Computed values

Compound; Space group; Case; Method; Remark; Result
gaseous Fe(CO)3(py); -; name: tricarbonyl(pyridine)iron; ωB97M-V//ωB97X-D3(BJ); "not checked against measurements; a ground state's spin is unsure"; AIE 5.82 eV
the aqueous cleavage of the V-O bond of VO(OH)2-OVO(OH)2 (a cluster model of V2O5) by HF with H3O⁺; -; 3 further explicit waters, etchant at 1 mol/L, its parts already together, a path on which the metal first binds the new group; ωB97M-V/SMD//B3LYP-D4; "this method missed its lab check; includes the metal's uptake of water; the metal may hold too few waters; forms with a further bridge, which can be much lower, were left out"; Gibbs energy with respect to the infinitely separated reactants of the intermediate with the bond intact and a new group other than water coordinated to the metal at 25 °C 11.0 kJ/mol
gas-phase ligand-exchange TS for InHF2 + SiH4 → InH2F + SiH3F; -; singlet PES; ωB97X-D3(BJ); -; "Si···F separation in the nascent bond 1.85 Å; Mayer bond index for the forming Si-F bond 0.58"
initially bare TiN(100), then modified (N replaced by 2 O: 11.2 per nm²); -; recoil ejection of TiO from the surface, kick along the outward normal to the group TiO as a whole with ligands that it shared with its neighbours, which has 4 Ti-O and 2 O-Ti bonds to the surface and whose Ti lies 0.44 Å below the highest atom, 0.71 nm² cell at 0 K; r2SCAN meta-GGA; not checked against measurements; energy cost of removing a neutral TiO group with both fragment and surface held rigid 11.25 eV
bare monoclinic HfO2(001); -; ordered monolayer of the thiol C6H5F9S (R-SH → RS* + H*, R = 1H,1H,2H,2H-perfluorohexyl, H* on a surface anion), 3.79 molecules per nm², 1 per cell; r2SCAN+rVV10 on rev-vdW-DF2 geometries; "this kind of calculation missed its lab check; such changes were mostly too negative; the surface may rebuild to a lower form"; work function shift relative to the uncoated surface, from the vacuum potential step in the absence of band bending 0.38 eV
SiHI2 adsorbed on Si-terminated IrSi(011) (axes b < a < c) precovered with 4.4 PF3 per nm²; -; supercell area of 1.57 nm²; RPBE//rev-vdW-DF2; "the same calculation in rev-vdW-DF2 missed its lab check on clean surfaces; an adsorbed state may be short-lived"; "formation energy w.r.t. HI(g) + SiH4(g) + H2(g) 0.57 eV; change in adsorption energy relative to the clean surface (positive = weaker binding) 2.88 eV"
bulk InSb (F-43m) in which 3.12% of the indium sites are occupied by magnesium (impurity density 4.5×10²⁰ cm⁻³); -; periodically repeated neutral impurity, at the pure host's r2SCAN+rVV10 lattice constants, SOC not included; LAK on r2SCAN geometries; not checked against measurements; M_rms·V_cell for dopant scattering of holes (q = 0.48 Å⁻¹, states 0.25 eV from E_v) 20 eV Å³
a-In-Ga-O (cation ratio In:Ga = 3:1); -; "In atom (bonded to 6 O; to 5 O without the defect; 2.49 Å from the defect) at two interstitial H from a split H2 (charge 0; as one H on metal and a hydroxyl; the metals nearest to either H are In at 1.9 Å, In at 2.4 Å, Ga at 2.4 Å, In at 2.5 Å and In at 2.9 Å)"; r2SCAN meta-GGA; "not checked against measurements; a learned potential made the glass; with the core hole its sign may differ"; "In 1s BE shift (initial state only) vs. mean In BE of the defect-free film -0.16 eV; defect-induced initial-state shift in the In 1s binding energy of the same atom -0.13 eV"
monoclinic ZrO2; P21/c, monoclinic; C–Ti defect pair (C_O–Ti_Zr), lowest-energy structure taken separately for each charge; HSE06 hybrid DFT; "its two charges lie on unlike sites or axes; not checked against measurements"; "defect level E(+2/-2) − E_v, hydrostatic strain with ΔV/V₀ = -1.5% 3.275 eV; defect level E(+2/-2) − E_v, hydrostatic strain with ΔV/V₀ = +1.5% 3.229 eV; ε(+2/-2) − E_VBM at -2% biaxial (001) strain 3.364 eV; ε(+2/-2) − E_VBM at +2% biaxial (001) strain 3.198 eV; Fermi level above E_V at which the stable charge state changes between +2 and -2, at -1% strain under uniaxial stress along [100] 3.270 eV; Fermi level above E_V at which the stable charge state changes between +2 and -2, at +1% strain under uniaxial stress along [100] 3.222 eV"
an adatom of Fe on free-standing monolayer 2H-MoSe2; -; -; r2SCAN+rVV10 with spin–orbit coupling; "the same atoms are lower as another defect; such values missed their lab check"; "trap level E_t − E_v (0/1-) 1.74 eV; trap depth E_c − E_t (0/1-) -0.28 eV; (0/-1) charge transition level relative to the vacuum level -3.74 eV"
the reaction Ta(CH3)3Cl2* → Ta(CH3)2Cl2* + CH3* on Si-terminated TaSi2(10-12) precovered with 6.5 I per nm²; -; 1.53 nm² cell; harmonic transition-state theory on rev-vdW-DF2; "this method missed its lab check on clean surfaces' barriers; the surface itself rearranges; the layer rearranges into a higher form than its reference, and a lower one may exist; the search may have missed a lower arrangement of the layer; only an estimate, as no saddle converged; may be too fast, as any rise to the separated fragments isn't counted"; log10(s_r) at 300 °C, with s_r the reactive sticking coefficient without blocking by the layer -18.9
non-crystalline CaMgSi2O6; -; one Ar atom, at one cell's bottleneck, in a ring of 1 Ca, 2 Mg, 3 Si and 6 O atoms, centred 1.12 Å from the nearest atom of the undisturbed glass, closest contact Ar to O 2.60 Å; rev-vdW-DF2 on r2SCAN+rVV10 geometries; "not checked against measurements; a learned potential made the glass; bonds of the glass change"; "E_a for permeation (highest transition state on the easiest route through the glass vs. the free gas) 2.18 eV; migration energy E_m (deepest site to the peak of the lowest-barrier path across the glass) 1.40 eV"